Calculated properties

Hf<sub>2</sub>TiO<sub>6</sub> (hafnium titanium oxide) in I4/mmm (at a pressure of 4 GPa) was studied in PET-OMAD-S (machine-learned potential), where its atomic volume equals 10.0 Å³/atom.